Simulation summary

DFT (PBEsol) run on P42/nmc-phase Hf0.5Zr0.5O2 with 6.25% Sc cation substitution, charge-compensated by vacancies on 1.56% of O sites, plus uncompensated vacancies on another 1.56% of O sites, zero pressure, one Hf15Zr15Sc2O62 SQS (remark: not checked against measurements) finished: shortest pseudocubic lattice parameter = 5.060 Å, intermediate pseudo-cubic cell parameter = 5.062 Å, long-axis lattice parameter of the pseudocubic cell = 5.150 Å
r²SCAN+rVV10 run on charge-compensated Al-doped tetragonal Hf0.5Zr0.5O2 (P42/nmc) with Al on 12.5% of cation sites and vacancies on 3.12% of O sites, lattice-matched to the polar phase's (001) plane under +2% biaxial strain, own minimum-energy orientation, cation disorder from a single Hf14Zr14Al4O62 SQS (remark: not checked against measurements; the tetragonal cell is distorted, and is tetragonal only on average) finished: shortest pseudocubic lattice parameter = 4.996 Å, intermediate pseudo-cubic cell parameter = 5.096 Å, long-axis lattice parameter of the pseudocubic cell = 5.333 Å
r²SCAN+rVV10 run on monoclinic P21/c HfO2 co-doped with Sc (12.5%) and Nb (12.5%) on the cation sublattice, zero pressure, one Hf24Sc4Nb4O64 SQS (remark: not checked against measurements) finished: shortest pseudocubic lattice parameter = 5.067 Å, intermediate pseudo-cubic cell parameter = 5.164 Å, long-axis lattice parameter of the pseudocubic cell = 5.240 Å
DFT-LDA run on Ce-doped tetragonal HfO2 (P42/nmc) with 6.25% of the cation sites substituted, lattice-matched to the polar phase's (111) plane under -3% biaxial strain, own minimum-energy orientation, cation disorder from a single Hf30Ce2O64 SQS (remark: not checked against measurements; the tetragonal cell is distorted, and is tetragonal only on average) finished: shortest pseudocubic lattice parameter = 5.089 Å, intermediate pseudo-cubic cell parameter = 5.096 Å, long-axis lattice parameter of the pseudocubic cell = 5.208 Å
DFT (PBEsol) run on charge-compensated Gd-doped tetragonal HfO2 (P42/nmc) with Gd on 6.25% of cation sites and vacancies on 1.56% of O sites, lattice-matched to the polar phase's (001) plane under +1% biaxial strain, own minimum-energy orientation, cation disorder from a single Hf30Gd2O63 SQS (remark: not checked against measurements; the tetragonal cell is distorted, and is tetragonal only on average) finished: shortest pseudocubic lattice parameter = 5.086 Å, intermediate pseudo-cubic cell parameter = 5.173 Å, long-axis lattice parameter of the pseudocubic cell = 5.299 Å
DFT-LDA run on monoclinic (P21/c) HfO2 with Si on 6.25% of the cation sites, clamped to the polar phase's (111) plane at -2% biaxial strain, in its own lowest orientation, one quasi-random Hf30Si2O64 cell (remark: not checked against measurements; the monoclinic phase is strongly distorted) finished: shortest pseudocubic lattice parameter = 4.949 Å, intermediate pseudo-cubic cell parameter = 5.082 Å, long-axis lattice parameter of the pseudocubic cell = 5.289 Å
r²SCAN+rVV10 run on non-polar Pbcn phase of HfO2 with 3.12% of the cations replaced by Ca and 1.56% of the O sites vacant for charge compensation, lattice-matched to the polar phase's (001) plane under -3% biaxial strain, own minimum-energy orientation, cation disorder from a single Hf31CaO63 SQS (remark: not checked against measurements) finished: shortest pseudocubic lattice parameter = 4.871 Å, intermediate pseudo-cubic cell parameter = 5.078 Å, long-axis lattice parameter of the pseudocubic cell = 5.777 Å
r²SCAN+rVV10 run on P21/c monoclinic phase of HfO2 with Sr dopants at 3.12% of cation sites and charge-neutralizing O vacancies at 1.56% of sites, lattice-matched to the polar phase's (111) plane under 0% biaxial strain, own minimum-energy orientation, cation disorder from a single Hf31SrO63 SQS (remark: not checked against measurements; the monoclinic phase is strongly distorted) finished: shortest pseudocubic lattice parameter = 5.060 Å, intermediate pseudo-cubic cell parameter = 5.161 Å, long-axis lattice parameter of the pseudocubic cell = 5.400 Å